yellow-phase CsSnI3 [Pnma] / r2SCAN+rVV10 / calculated Kane energy parameter of the lowest vertical band-to-band transition 1.24 eV
ErCoSi2 [Cmcm] / r2SCAN+rVV10 / highest Drude plasma frequency along any direction 5.94 eV / range of the plasma energy ħω_p over all directions (highest minus lowest) 3.18 eV
PbIBr [P2_1/m] / r2SCAN+rVV10 / enthalpy of formation -0.87 eV atom⁻¹
SrMg6Si4 [R-3c] / r2SCAN, from the optical spectrum / conduction-electron plasma energy 2.61 eV
tetragonal CsAuCl3 perovskite [I4/mmm] / rev-vdW-DF2 / density ρ 4.88 g cm⁻³ / energy relative to competing phases -22 meV/atom
ZnGa2GeO6 [R3] / DFT (r2SCAN) / DOS effective mass of electrons mde 0.26 mₑ / smallest principal value of the conduction-band effective mass tensor 0.26 mₑ / heaviest principal electron mass 0.26 mₑ / energy separation to the next conduction band at the CBM 3.87 eV / hole DOS mass 7.69 mₑ / minimum eigenvalue of the hole effective-mass tensor 2.76 mₑ
thorium platinum silicide (ThPtSi) [I4_1md] / DFT (r2SCAN) / mean atomic volume 21.4 Å3/atom
chromium selenide (CrSe) [P4_2/mmc] / r2SCAN+rVV10 / largest site-resolved magnetic moment 3.52 μ_B / saturation magnetisation μ_0M_s 0.99 T / energy advantage of parallel spin alignment over the best alternative arrangement 3 meV per magnetic atom [measured: CrSe (phase not stated): ordered moment 2.9 μB (for Cr, in the basal plane, only the component perpendicular to c; non-collinear umbrella structure, total moment is larger, neutron diffraction)]